Calculated properties

- amorphous indium-zinc oxide (1:1 In:Zn), O atom (bonded to 4 In at 2.07 to 2.26 Å), defect-free, quenched sample 5: HSE06 on r²SCAN geometries (remark: such values missed their lab check; a learned potential made the glass) ¹⁷O C_Q -1.61 MHz
- wurtzite AlN (P63mc), Ge on Al's site next to S on N's site, charge -1, spin 1/2, about Cs symmetry, nucleus: N with 4 Al at 1.86 to 1.92 Å, 3.11 Å from the atom with the most spin, mean of 2 alike: HSE06 isotropic hyperfine parameter A_iso of ¹⁴N 8.44 MHz, ¹⁴N anisotropic hyperfine constant b (A∥ = a + 2b) 0.76 MHz, quadrupolar coupling constant CQ for nitrogen-14 0.26 MHz, EFG asymmetry (Vxx − Vyy)/Vzz 0.85, integrated spin magnetization in the atom's Voronoi volume 0.020 electrons, net s-electron spin within the atom's projector augmented-wave sphere 0.003 electrons
- CNH2* → NH2* + C* on Si-terminated Mo5Si3(110): optB88-vdW//rev-vdW-DF2 (remark: the same calculation in rev-vdW-DF2 missed its lab check) transition-state energy relative to the adsorbed reactant 1.80 eV
- Ge(111) covered with adsorbed H, band of the scissor of AsH2 bonded to Ge (one mode per cell) at the reacting site after the step AsH3(g) + H* → AsH2* + H2(g) (at a surface Ge atom), 1.2 nm² cell: rev-vdW-DF2 (remark: not checked against measurements; the product may have lower forms) infrared intensity per cell for polarization perpendicular to the surface 0.6 km/mol